formula	space group	theory	net magnetization [μ_B/atom]
Ba1 Bi2 Nb2 O9	I4/mmm	r2SCAN meta-GGA	0.00